Formula  Space group  System  Method  Remark  Result
La<sub>2</sub>GeI<sub>2</sub>  P-3m1  -  r2SCAN+D3(BJ)  doubtful  hole eff. mass (directional harmonic avg.) 0.961 m_e
ordered Cd<sub>0.2</sub>Zn<sub>0.8</sub>Se<sub>0.6</sub>Te<sub>0.4</sub>  Imm2  -  vdW-DF-C09  doubtful  hole eff. mass (directional harmonic avg.) 0.213 m_e
ordered Cs<sub>0.5</sub>K<sub>0.5</sub>O<sub>4</sub>Br  R-3m  -  LAK  doubtful  hole eff. mass (directional harmonic avg.) 6.989 m_e
CuSe2Cl  P21/c  sheet, 2 layers  r2SCAN+D3(BJ)  -  hole eff. mass (directional harmonic avg.) 0.997 m_e
Ba<sub>2</sub>GeO<sub>2</sub>Te<sub>2</sub>  P2<sub>1</sub>/m  -  DFT-HSE06  doubtful  hole eff. mass (directional harmonic avg.) 0.791 m_e
LaTaN<sub>2</sub>O  Pmc2<sub>1</sub>  -  DFT-r2SCAN  doubtful  hole eff. mass (directional harmonic avg.) 1.421 m_e
Co<sub>3</sub>RhAs<sub>4</sub>S<sub>4</sub>  R3  -  HLE17  -  hole eff. mass (directional harmonic avg.) 0.455 m_e; median of the optical transition energies 2.574 eV
CdHgTe2  P21/c  sheet, 3 layers  DFT (LDA)  -  hole eff. mass (directional harmonic avg.) 0.981 m_e